DFT results

DFT (PBEsol) run on HfZrVN3 [Imm2], (010) surface, 4.4 Å film finished: DOS near EF (about ±0.2 eV) = 0.524 states/eV per atom, spin polarisation near the Fermi level = 10.90 %, maximum atom-resolved spin moment = 0.853 μ_B
PET-OMAD-S+D3(BJ) (machine-learned potential) run on Ga5AlP2As4 [Pmm2], Si(Ga) defect (site 4 of 5), 1 in 10 finished: energy of substitution = 0.71 eV
DFT (LDA) run on MgScAu2Si2 [P-6m2], Au(Sc)^{0} defect, 24-atom cell finished: DOS near EF (about ±0.4 eV) = 0.301 states/eV per atom
r²SCAN+SOC run on HfNbN2 [Pbcm], (100) surface, 12.2 Å film finished: electron work function = 4.07 eV
rVV10 run on Pt2Te3 [C2/m], Mg(Pt) defect (next to 3 Pt and 3 Te), 1 in 12 finished: energy of substitution = 0.22 eV
PET-MAD-S 1.6 (machine-learned potential) run on Ti10PtSb5 [I422], neutral Ti vacancy (6-fold site), 32-atom cell, from the pure elements finished: E_form = 1.75 eV
DFT (r2SCAN) run on Cs2AgCuBr6 [I4/mmm], (100)-oriented surface, 14.8 Å film finished: surface energy = 0.17 J m-2
HSE06+D3(BJ) run on AuInTe2 [Pbcn], Te(In)^{0} defect, 32-atom cell, from the pure elements (remark: doubtful: it includes the strain energy of another functional's geometry) finished: E_form = 2.67 eV
DFT (r2SCAN) run on MoRu4Al3 [I4/mmm] finished: average volume per atom = 13.6 Å³/atom
PBEsol+D3(BJ) run on biphosphammite (H6PNO4), C(N) defect, 1 in 4 finished: total spin moment per cell = 1 μ_B, maximum atom-resolved spin moment = 0.232 μ_B
DFT (r2SCAN) run on LaPtAlSi2 [I4mm], (100) surface, 8.7 Å film finished: DOS near EF (about ±0.2 eV) = 0.394 states/eV per atom
DFT (PBEsol) run on TaTi3C4 [Pm-3m] finished: DOS near EF (about ±0.4 eV) = 0.260 states/eV per atom
hybrid DFT (HSE06) run on Co2NiPt3Si6 [Pm] (remark: doubtful: it includes the strain energy of another functional's geometry) finished: CoNi2Si3–CoPt2Si3 mixing energy (P21/m endmembers as reference) = 10.25 meV per atom
r²SCAN+rVV10 run on Ca2MnBiO6 [C2/m] (remark: not the ground state) finished: DOS near EF (about ±0.2 eV) = 0.185 states/eV per atom, spin polarisation near the Fermi level = 5.84 %, maximum atom-resolved spin moment = 2.725 μ_B
hybrid DFT (HSE06) run on Cu2Mo2O7 [P-1] finished: computed band-gap energy = 1.31 eV
r²SCAN+rVV10 run on MnSe2O5 [C2/c], (001)-oriented surface, 7.6 Å film finished: E_vac − E_VBM = 5.25 eV